RPBE predicts that ZnBaGe(10-12) surface in P6_3/mmc has a hydrogen adsorption energy calculated with the RPBE functional of -0.54 eV.